NiAlBO4 (Pnma)
functional: r2SCAN+U
shear modulus μ: 123 GPa
Young's modulus: 308 GPa

GdAg8CuHg14Ga8S32 (P1)
functional: DFT-r2SCAN
shear modulus μ: 16 GPa
Young's modulus: 45 GPa

ReMoSi₃ (No. 107)
functional: DFT-r2SCAN
shear modulus μ: 57 GPa
Young's modulus: 159 GPa

CeNaRb₂F₆ (No. 225)
functional: r2SCAN+U
shear modulus μ: 16 GPa
Young's modulus: 43 GPa

Pb₂Ba₃O₃ (No. 139)
functional: r2SCAN+rVV10
shear modulus μ: 24 GPa
Young's modulus: 62 GPa